r2SCAN ΔSCF on r2SCAN+rVV10 geometries gives a C atom (in C2H5; bonded to 2 H and C, and to 3 Mo of the surface) of reacted GaEt3 (split into C4H10Ga (on Mo) and C2H5 (on Mo)) on clean (110) surface of molybdenum (coverage 0.89 per nm²) (remark: not checked against measurements; other products may be lower) a core-level C 1s binding-energy shift (relative to C bonded to 2 H, C and Ga in gaseous GaEt3, after adding the adsorbate-free surface's work function) of -0.25 eV, an initial-state part of the C 1s shift (relative to C bonded to 2 H, C and Ga in gaseous GaEt3, after adding the adsorbate-free surface's work function) of 2.57 eV and a final-state (screening) part of the C 1s shift (relative to C bonded to 2 H, C and Ga in gaseous GaEt3, after adding the adsorbate-free surface's work function) of -2.82 eV. DFT-r2SCAN gives an O atom (bonded to 2 Ga and 1 Zn; 2.53 Å from the defect) at an O vacancy (charge +2; the missing O was bonded to 1 Ga and 3 Zn; nearest metals Zn at 2.3 Å, Zn at 2.4 Å, Ga at 2.7 Å, Zn at 2.7 Å and Zn at 3.2 Å) in amorphous Ga-Zn mixed oxide with a molar Ga-to-Zn ratio of 1:5 (remark: not checked against measurements; a learned potential made the glass; without the cell's charged background, about 0.2 eV higher per unit of positive charge; with the core hole its sign may differ) an initial-state O 1s core-level binding energy shift relative to the O average in the defect-free film of 0.12 eV and an O 1s binding energy shift without final-state effects, relative to the same atom in the absence of the defect of 0.11 eV. HSE06 on r2SCAN+rVV10 geometries predicts that polar orthorhombic (Pca21) Hf0.5Zr0.5O2 with Yb on 12.5% of the cation sites and compensating vacancies on 3.12% of the O sites (stress-free, one quasi-random Hf14Zr14Yb4O62 cell, lowest unconstrained path found for polarization reversal in 32 formula units) (remark: 4f levels left out) has a theoretical band gap (at the transition state) of 5.23 eV. CCSD(T)//ωB97X-D3(BJ) gives the gas-phase dissociative electron attachment e⁻ + ZnMe → Zn + CH3⁻ (remark: not checked against measurements) a thermodynamic threshold (T = 0 K) of 0.61 eV. transition-state theory on r2SCAN+rVV10 predicts that the reaction SiH3CH3(g) → SiH2CH3* + H* (dissociative adsorption) at the two atoms of one dimer (bare Si and bare Si) on clean Si(001)-2×1, with one Sb atom in the nearest like top site that isn't bonded to the site (2.36 nm² cell) (remark: this method missed its lab check on barriers) has a log10 of the gas-surface reaction rate in s⁻¹ per free site at a reactant gas pressure of 1 Torr and 400 °C of 3.2, a log10 of the gas-surface reaction rate in s⁻¹ per free site at a reactant gas pressure of 1 Torr and 600 °C of 2.9, a log10 of the gas-surface reaction rate in s⁻¹ per free site at a reactant gas pressure of 1 Torr and 800 °C of 2.7, a log10 of the gas-surface reaction rate in s⁻¹ per free site at a reactant gas pressure of 1 Torr and 1000 °C of 2.6, a log10 of the rate constant in s⁻¹ from the adsorbed state at 400 °C of 10.1 and a log10 of the rate constant in s⁻¹ from the adsorbed state at 600 °C of 10.5. PBE0-D3(BJ)//ωB97X-D3(BJ) gives the post-reaction complex of the ligand exchange WF₆ + Al(C₂H₅)₃ → W(C₂H₅)F₅ + Al(C₂H₅)₂F in the gas phase (singlet) (remark: not checked against measurements) a ΔH_298 with respect to the isolated reactants of -126.1 kJ/mol. r2SCAN+rVV10 gives an M-phase (P21/c) Hf₀.₅Zr₀.₅O₂ (010) film with 6 layers of metal ions and vacuum on both sides (Hf and Zr in alternate planes, with 3 H2O taken up on each face per 27 Å² cell) (remark: not checked against measurements; some molecules are loosely bound and turn easily; sensitive to the arrangement of H) a mean bond distance from O to its 3 nearest-neighbor cations at the surface where the vacuum level is higher of 2.10 Å, a mean net atomic charge from Bader analysis for oxygen bonded to 3 cations at the surface with the higher vacuum energy level of -1.31 e, an average bond length of 1-fold cation-coordinated OH at the termination with the higher vacuum level of 2.07 Å, an avg. Bader charge of 1-fold cation-coordinated OH on the slab face with higher E_vac of -0.68 e, an average bond length of 2-fold cation-coordinated OH at the termination with the higher vacuum level of 2.14 Å and an average net Bader charge of OH with 2 cation neighbors at the higher-vacuum-level surface of -0.67 e. scalar-relativistic Hartree-Fock gives a free pair of neutral magnesium and hafnium atoms (lowest electronic state found, relative to the separate atoms) (remark: not checked against measurements; lacks spin-orbit coupling, which matters here) an interaction energy at a separation of 2.6 Å of 0.721 eV and an interaction energy at a separation of 2.8 Å of 0.438 eV. LAK on r2SCAN geometries gives an O atom (bonded to 1 Ga and 2 Zn; to 1 Ga and 3 Zn without the defect; 2.46 Å from the defect) at an O vacancy (charge 0; the missing O was bonded to 1 In and 2 Ga; nearest metals Ga at 1.7 Å, In at 2.0 Å, Ga at 2.1 Å, Ga at 3.0 Å and Zn at 3.3 Å) in a-InGaZnO₄ obtained at a quenching rate of 270 K ps⁻¹ (remark: such values missed their lab check; a learned potential made the glass; the sign means little, as η is near 1) a C_Q(¹⁷O) of 3.87 MHz. transition-state theory on HSE06-D3(BJ)//r2SCAN+rVV10 predicts that the reaction O-H* + Hf(NMe2)4 → O-Hf(NMe2)3* + HNMe2 (Hf(NMe2)4 = tetrakis(dimethylamido)hafnium) at a full inhibitor layer of methanesulfonic acid (bound by MeSO3H + OH* → CH3SO3* + H2O; 4.2 per nm²), less one molecule per cell, on a-HfO₂ with an OH site density of 6.7 sites/nm² (1.19 nm² cell, gas at 10 Pa) (remark: not checked against measurements; an unconfirmed saddle; one patch of a glass that a learned potential made; the reference layer relaxed to a lower form; the separated products may be too high; with estimated vibrations) has a log10 of the net turnover frequency in s⁻¹ at 150 °C, neglecting competing reactions of -3.0, a log10 of the net turnover frequency in s⁻¹ at 250 °C, neglecting competing reactions of -3.8 and a log10 of the net turnover frequency in s⁻¹ at 350 °C, neglecting competing reactions of -4.4. r2SCAN+rVV10//rev-vdW-DF2 gives CH₂CHCH₂* dissociation to CH₂CHCH* + H* over Si-precovered, Si-terminated CoSi₂(111) (16.1 adatoms/nm²) (1.12 nm² cell) (remark: not checked against measurements) a reaction energy E_rxn, non-interacting separate adsorbates of 0.18 eV. DFT-r2SCAN predicts that an O atom (neighbours Ga at 1.90 Å (which has 4 O), Ga at 1.92 Å (4 O), Ga at 1.97 Å (5 O); 2.55 Å from the defect) at an O vacancy (charge +1; the missing O was bonded to 3 Ga; nearest metals Ga at 1.7 Å, Ga at 1.9 Å, Ga at 2.1 Å, Ga at 3.0 Å and Ga at 3.5 Å) in am-Ga₂O₃ (remark: not checked against measurements; a learned potential made the glass; this form is never the stable one in HSE06) has a ¹⁷O isotropic hyperfine coupling constant of -87.0 MHz, a smallest-magnitude principal value of the ¹⁷O hyperfine tensor of -78.0 MHz, a principal value of A(¹⁷O) with the second-largest magnitude of -79.0 MHz and a ¹⁷O hyperfine principal value (largest in magnitude) of -104 MHz. HSE06 ΔSCF on r2SCAN geometries predicts that an In atom (neighbours O at 2.01, 2.09, 2.09, 2.41 and 2.41 Å; nearest metal In at 3.14 Å; 2.48 Å from the defect) at an O vacancy (charge +2; the missing O was bonded to 2 In, 1 Ga and 1 Zn; nearest metals Zn at 1.9 Å, In at 2.3 Å, In at 2.5 Å, Ga at 2.5 Å and Ga at 3.6 Å) in a-InGaZnO (In:Ga:Zn = 10:1:1) (remark: not checked against measurements; a learned potential made the glass; without the cell's charged background, about 0.2 eV higher per unit of positive charge) has an In 3d XPS binding energy shift vs. the mean over In atoms in the defect-free film of 0.58 eV. r2SCAN ΔSCF on r2SCAN+rVV10 geometries gives a Cl atom (bonded to Ta; Cl-Ta 2.26 Å; one of 2 alike) of intact adsorbed TaCl5 on amorphous Al₂O₃ with 7.2 F atoms/nm² (coverage 0.90 per nm²) (remark: not checked against measurements; one small patch, and a learned potential made the glass; the surface is metastable, as it has a lower form; a bond of the surface opens) a Cl 2p3/2 CLS (ref. Cl bonded to Ta in TaCl₅ gas, heavy-neighbour distance 2.27 Å) of -0.63 eV, an initial-state part of the Cl 2p3/2 shift (relative to Cl bonded to Ta in gaseous TaCl5, 2.27 Å from its heavy neighbour) of 0.12 eV and a final-state (screening) part of the Cl 2p3/2 shift (relative to Cl bonded to Ta in gaseous TaCl5, 2.27 Å from its heavy neighbour) of -0.75 eV. rev-vdW-DF2 gives CO adsorbed on Si-terminated TaSi2(10-12) (remark: this method missed its lab check on binding energies) a harmonic Gibbs free energy of adsorption at 10 Pa and 200 °C of -0.28 eV, a harmonic Gibbs free energy of adsorption at 10 Pa and 300 °C of -0.05 eV and a harmonic Gibbs free energy of adsorption at 10 Pa and 400 °C of 0.18 eV. DFT-r2SCAN gives an O atom (bonded to 1 Ga and 2 Zn at 1.81 to 1.95 Å) (the higher in coupling of 2 such) in amorphous Ga-Zn oxide (Ga:Zn = 1:2) (defect-free, quenched sample 1) (remark: such values missed their lab check; a learned potential made the glass) a C_Q(¹⁷O) of 4.72 MHz and an EFG tensor asymmetry of 0.61. PBEsol (partly with r2SCAN force constants) + T-matrix and Boltzmann transport gives C at the Al position in wurtzite aluminum nitride (charge +1, no free-carrier scattering, 1e20 defects/cm³, 300 K, relaxation-time approximation) (remark: the same calculation in r2SCAN missed its lab check on dopants that give free carriers; the defect's scattering is probably a little low) a frequency at which the cumulative κ_L reaches 50% of its total of 4.0 THz and a Λ_ph at 50% cumulative κ_ph of 450 nm. r2SCAN+rVV10 gives the reaction [C5H9O2]* + Mo(CO)6 → [C5H9O2]Mo(CO)5* + CO at a full inhibitor layer of pivalic acid (bound by tBuCOOH + NH2* → C5H9O2* + NH3; 3.4 per nm²), less one molecule per cell, on a-Si₃N₄ with 4.3 NH₂/nm² and 4.3 NH/nm² (1.16 nm² cell) (remark: not checked against measurements; its edge-sharing tetrahedra may be unusually reactive; one patch of a glass that a learned potential made; the slab has a lower form) a TS energy relative to separated reactants of 0.80 eV, an activation energy E_a referenced to the adsorbed state of 1.38 eV, a reaction energy to the adsorbed products, relative to the separated reactants of 0.42 eV and a reaction energy including product desorption, relative to the separated reactants of 0.43 eV. PBE0-D3(BJ)//ωB97X-D3(BJ) predicts that the gas-phase dissociative ionization e⁻ + CF2CFCF2 → CF2CFCF⁺ + F + 2 e⁻ (parent molecule: pentafluoroallyl radical) (remark: not checked against measurements) has a thermodynamic threshold (T = 0 K) of 13.35 eV. HISS gives N on O's site in amorphous In-Ga-Zn oxide (In:Ga:Zn = 3:1:1) (at an O site originally bonded to In at 2.12 Å, In at 2.24 Å, In at 2.34 Å, In at 2.37 Å, Fermi level at the conduction band minimum, against ½N2 and ½O2) (remark: a learned potential made the glass; not checked against measurements, and a related check on crystals missed; one site in one model) a ΔE_f (charge -1) of 3.91 eV. rev-vdW-DF2 predicts that the elementary step cyclo[C(C(C)(CH₃))CHCHC(CO)CHCH]* -> cyclo[C(C(C)(CH₃))CHCHC(C)CHCH]* + O* on the Ru(101̄1) surface (remark: not checked against measurements) has a reaction energy E_rxn, non-interacting separate adsorbates of -0.46 eV. transition-state theory on optB88-vdW//r2SCAN+rVV10 gives the reaction Ru(PhEt)(Et-chd) → C16H21Ru* + H* (by C-H scission; Ru(PhEt)(Et-chd) = (1-ethyl-1,4-cyclohexadiene)(ethylbenzene)ruthenium) on bare platinum(111) (1.07 nm² cell, gas at 10 Pa) (remark: r2SCAN+rVV10 missed its lab check on sticking probabilities; crowded by its periodic images; its electronic state is in doubt; the adsorbed molecule has a nearly broken bond; with estimated vibrations) a common logarithm of the forward reaction rate coefficient (per second, from the adsorbed state) at 250 °C of 3.6. ωB97X-D3(BJ) predicts that gaseous InH2(tBu)⁻ (doublet, anion of: (tert-butyl)dihydridoindium) has a Hirshfeld partial charge on indium of -0.09 e, a Hirshfeld charge per terminal H on the central In atom of -0.23 e, a Hirshfeld (stockholder) charge of the tertiary butyl group of -0.45 e, a Hirshfeld spin density on In of 0.77, a Hirshfeld spin population of each monatomic H ligand on the central In of 0.05 and a Hirshfeld spin population on the tert-butyl ligand of 0.12. ωB97M-V//ωB97X-D3(BJ) predicts that gaseous TeH(SiH3) (name: hydrido(silyl)tellurium) has a proportion of Si 3p character in the extra electron's orbital in the optimised anion structure of 38 %, a proportion of Te 5p character in the extra electron's orbital in the optimised anion structure of 37 %, a proportion of Si 3s character in the extra electron's orbital in the optimised anion structure of 14 %, a proportion of H 1s character in the extra electron's orbital in the optimised anion structure of 8 % and an RMS radius of the excess-electron orbital in the relaxed anion of 2.5 Å.